{"compound": "ordered Sr₂FeW₀.₅Mo₀.₅O₆", "space_group": "P1̄, no. 2", "method": "r²SCAN+U", "density [g/cm³]": 6.23}
{"compound": "ZrAg₂Se₂S", "space_group": "C2/m, no. 12", "method": "DFT-r2SCAN", "remark": "elastically unstable", "density [g/cm³]": 5.85}
{"compound": "Zn₄Au₂AgCa", "space_group": "R3̄m, no. 166", "method": "DFT-r2SCAN", "density [g/cm³]": 9.12}
{"compound": "MnPbO₃", "space_group": "P2/c, no. 13", "method": "r²SCAN+U+rVV10", "density [g/cm³]": 7.02}